Calculated properties

ωB97M-V//ωB97X-D3(BJ) gives the gas-phase dissociative electron attachment e⁻ + Si(OMe)3(Me-amd) → Si(OMe)3⁻ + Me-amd (Me-amd: N,N'-dimethylacetamidinato) (remark: not checked against measurements) a thermodynamic threshold (T = 0 K) of 2.98 eV.

ωB97M-V//ωB97X-D3(BJ) predicts that the gas-phase ion-pair formation e⁻ + LaCl2(OtBu) → LaCl(OtBu)⁺ + Cl⁻ + e⁻ (remark: not checked against measurements) has a thermodynamic threshold (T = 0 K) of 6.94 eV.

PBE0-D3(BJ)//ωB97X-D3(BJ) predicts that the gas-phase dissociative ionization e⁻ + VO(OEt)3 → V(OEt)3 + O⁺ + 2 e⁻ (remark: not checked against measurements) has a thermodynamic threshold (T = 0 K) of 19.74 eV.

CCSD(T)//ωB97X-D3(BJ) predicts that the gas-phase dissociative electron attachment e⁻ + SiMe3(OtBu) → SiMe2(OtBu)⁻ + CH3 (remark: not checked against measurements) has a thermodynamic threshold (T = 0 K) of 2.93 eV.

CCSD(T)//ωB97X-D3(BJ) gives the gas-phase dissociative ionization e⁻ + Zr(iPr)Cl3 → Zr(iPr)Cl2 + Cl⁺ + 2 e⁻ (remark: not checked against measurements) a thermodynamic threshold (T = 0 K) of 17.97 eV.

r2SCAN-D4//ωB97X-D3(BJ) predicts that the gas-phase ion-pair formation e⁻ + PdF(acac) → Pd(acac)⁺ + F⁻ + e⁻ (acac: acetylacetonato) (remark: not checked against measurements) has a thermodynamic threshold (T = 0 K) of 7.78 eV.

ωB97M-V//ωB97X-D3(BJ) gives the gas-phase dissociative ionization e⁻ + Hf(NMe2)2(OMe) → Hf(NMe2)(OMe) + NMe2⁺ (rearranged) + 2 e⁻ (remark: not checked against measurements) a thermodynamic threshold (T = 0 K) of 9.38 eV.

B2GP-PLYP-D3(BJ)//ωB97X-D3(BJ) gives the gas-phase ion-pair formation e⁻ + ReO(NMe2) → ReO⁻ + NMe2⁺ (rearranged) + e⁻ (remark: not checked against measurements) a thermodynamic threshold (T = 0 K) of 8.36 eV.

B2GP-PLYP-D3(BJ)//ωB97X-D3(BJ) predicts that the gas-phase dissociative ionization e⁻ + SnMe3(SMe) → SnMe3 + SMe⁺ (rearranged) + 2 e⁻ (remark: not checked against measurements) has a thermodynamic threshold (T = 0 K) of 11.00 eV.

CCSD(T)//ωB97X-D3(BJ) gives the gas-phase dissociative ionization e⁻ + Ti(NH2)(NMe2) → Ti(NH2) + NMe2⁺ (rearranged) + 2 e⁻ (remark: not checked against measurements; a structure keeps a stray imaginary mode) a thermodynamic threshold (T = 0 K) of 9.54 eV.

r2SCAN-D4//ωB97X-D3(BJ) predicts that the gas-phase ion-pair formation e⁻ + Ni(OH)(iPr-amd) → Ni(iPr-amd)⁺ + OH⁻ + e⁻ (iPr-amd: N,N'-diisopropylacetamidinato) (remark: not checked against measurements) has a thermodynamic threshold (T = 0 K) of 8.42 eV.

ωB97M-V//ωB97X-D3(BJ) gives the gas-phase dissociative ionization e⁻ + CoCp(PF3) → CoCp⁺ + PF3 + 2 e⁻ (remark: not checked against measurements) a thermodynamic threshold (T = 0 K) of 8.40 eV.

CCSD(T)//ωB97X-D3(BJ) predicts that the electron-induced dipolar dissociation of gaseous ZrCl₃(NCO) into Cl⁻ and ZrCl₂(NCO)⁺ (remark: not checked against measurements) has a thermodynamic threshold (T = 0 K) of 9.06 eV.

CCSD(T)//ωB97X-D3(BJ) predicts that the gas-phase dissociative ionization e⁻ + Nb(O)HEt2 → Nb(O)Et2⁺ + H + 2 e⁻ (remark: not checked against measurements; some of this molecule's thresholds have a large triples correction) has a thermodynamic threshold (T = 0 K) of 9.50 eV.

CCSD(T)//ωB97X-D3(BJ) predicts that the neutral Cl loss channel in DEA to gaseous HfCl₃(NH₃) leaving HfCl₂(NH₃)⁻ as a loosely bound complex (remark: not checked against measurements) has a thermodynamic threshold (T = 0 K) of 4.58 eV.

ωB97M-V//ωB97X-D3(BJ) gives the gas-phase ion-pair formation e⁻ + TiCl3(dmp) → TiCl3⁻ + dmp⁺ (rearranged) + e⁻ (dmp: 3-dimethylaminopropyl) (remark: not checked against measurements) a thermodynamic threshold (T = 0 K) of 5.40 eV.

B2GP-PLYP-D3(BJ)//ωB97X-D3(BJ) predicts that the gas-phase dissociative ionization e⁻ + Co(MeCp)(chd) → Co(MeCp) + chd⁺ + 2 e⁻ (chd: 1,3-cyclohexadiene) (remark: not checked against measurements; the double hybrid and the other functionals disagree) has a thermodynamic threshold (T = 0 K) of 11.68 eV.

CCSD(T)//ωB97X-D3(BJ) gives the gas-phase dissociative ionization e⁻ + ScH(iPr)2 → Sc(iPr)2 + H⁺ + 2 e⁻ (remark: not checked against measurements) a thermodynamic threshold (T = 0 K) of 16.91 eV.

r2SCAN-D4//ωB97X-D3(BJ) predicts that the gas-phase dissociative ionization e⁻ + MgCpCl → MgCl + Cp⁺ + 2 e⁻ (remark: not checked against measurements) has a thermodynamic threshold (T = 0 K) of 11.64 eV.

PBE0-D3(BJ)//ωB97X-D3(BJ) predicts that the gas-phase dissociative electron attachment e⁻ + Co(CO)2(NO)(NMe3) → Co(CO)2(NMe3)⁻ + NO (remark: not checked against measurements; the double hybrid and the other functionals disagree) has a thermodynamic threshold (T = 0 K) of 1.68 eV.

r2SCAN-D4//ωB97X-D3(BJ) predicts that the gas-phase dissociative ionization e⁻ + InMe(NMe2) → InMe + NMe2⁺ (rearranged) + 2 e⁻ (remark: not checked against measurements) has a thermodynamic threshold (T = 0 K) of 7.05 eV.

B2GP-PLYP-D3(BJ)//ωB97X-D3(BJ) predicts that the gas-phase dissociative ionization e⁻ + Mg(EtCp)(OH) → Mg(OH)⁺ + EtCp + 2 e⁻ (remark: not checked against measurements) has a thermodynamic threshold (T = 0 K) of 10.91 eV.

ωB97M-V//ωB97X-D3(BJ) predicts that the gas-phase ion-pair formation e⁻ + LaCp2(SH) → LaCp(SH)⁺ + Cp⁻ + e⁻ (remark: not checked against measurements) has a thermodynamic threshold (T = 0 K) of 7.73 eV.

CCSD(T)//ωB97X-D3(BJ) predicts that the dissociative attachment process e + WHCl₅ → Cl⁻ + WHCl₄ in the gas phase (remark: not checked against measurements) has a thermodynamic threshold (T = 0 K) of -1.35 eV.

CCSD(T)//ωB97X-D3(BJ) predicts that the gas-phase dissociative electron attachment e⁻ + MgCp(vinyl) → Mg(vinyl)⁻ + Cp (remark: not checked against measurements) has a thermodynamic threshold (T = 0 K) of 2.69 eV.

ωB97M-V//ωB97X-D3(BJ) gives the gas-phase ion-pair formation e⁻ + MgCl(NEtMe) → MgCl⁻ + NEtMe⁺ (rearranged) + e⁻ (remark: not checked against measurements) a thermodynamic threshold (T = 0 K) of 6.53 eV.

ωB97M-V//ωB97X-D3(BJ) gives the gas-phase dissociative ionization e⁻ + CrCp(NH2) → Cr(NH2) + Cp⁺ + 2 e⁻ (remark: not checked against measurements; unsure, as CCSD(T) disagrees) a thermodynamic threshold (T = 0 K) of 11.83 eV.

PBE0-D3(BJ)//ωB97X-D3(BJ) predicts that the gas-phase dissociative electron attachment e⁻ + Mg(EtCp)F → MgF⁻ + EtCp (remark: not checked against measurements) has a thermodynamic threshold (T = 0 K) of 2.01 eV.

CCSD(T)//ωB97X-D3(BJ) predicts that the gas-phase dissociative ionization SiCl₂(py) + e⁻ → SiCl(py) + Cl⁺ + 2 e⁻ (py: pyridine) (remark: not checked against measurements) has a thermodynamic threshold (T = 0 K) of 17.02 eV.

r2SCAN-D4//ωB97X-D3(BJ) gives the gas-phase dissociative electron attachment e⁻ + Co(CO)(NO)(py) → Co(NO)(py)⁻ (rearranged) + CO (py: pyridine) (remark: not checked against measurements) a thermodynamic threshold (T = 0 K) of 0.79 eV.

CCSD(T)//ωB97X-D3(BJ) gives the gas-phase dissociative ionization e⁻ + ZrCl3(NMe2) → ZrCl2(NMe2)⁺ + Cl + 2 e⁻ (remark: not checked against measurements) a thermodynamic threshold (T = 0 K) of 11.82 eV.

PBE0-D3(BJ)//ωB97X-D3(BJ) predicts that the gas-phase dissociative ionization e⁻ + YCl3(NMe3) → YCl3⁺ + NMe3 + 2 e⁻ (remark: not checked against measurements) has a thermodynamic threshold (T = 0 K) of 12.12 eV.